First-principles data

When a substitutional As impurity at the S site (site 1 of 3) in ordered SnS<sub>0.75</sub>Se<sub>1.25</sub> (Pm) (1/6 substitution) is calculated with DFT-LDA (remark: doubtful: it includes the strain energy of another functional's geometry), the substitutional energy is 1.42 eV.
When Sb substituting for Bi (next to 2 Li and 9 Na) in Na3Li3Bi2 (P-6m2) (1 in 6) is calculated with GGA-PBE, the substitutional energy is -0.30 eV.
When a substitutional N impurity at the O site in rutile GeO<sub>2</sub> (P4<sub>2</sub>/mnm) (1/16 substitution) is calculated with optB88-vdW (remark: doubtful: it includes the strain energy of another functional's geometry), the substitutional energy is 3.88 eV.
We ran GGA-PBE on a substitutional B impurity at the C site (next to 6 W) in C<sub>2</sub>N<sub>2</sub>TiW<sub>3</sub> (P3m1) (1/8 substitution) (remark: doubtful: it includes the strain energy of another functional's geometry) and found that its substitutional energy is -0.36 eV.
When a substitutional Ta impurity at the Hf site in HfN<sub>2</sub>Nb (P3m1) (1/9 substitution) is calculated with PET-OMat-S (machine-learned potential), the substitutional energy is 1.35 eV.
When a substitutional I impurity at the Br site in a sheet of BrGe<sub>2</sub>P (1/8 substitution) is calculated with PET-OMat-S (machine-learned potential), the substitutional energy is 0.40 eV.
We ran PET-MAD-S 1.6 (machine-learned potential) on a substitutional Ca impurity at the Sr site in CdSr (Pm-3m) (1/16 substitution) and found that its substitutional energy is 0.02 eV.
When a substitutional P impurity at the Te site (site 1 of 3) in ordered Sb<sub>2</sub>Se<sub>1.5</sub>Te<sub>1.5</sub> (Pm) (1/12 substitution) is calculated with PET-OMat-S+D3(BJ) (machine-learned potential), the substitutional energy is 0.82 eV.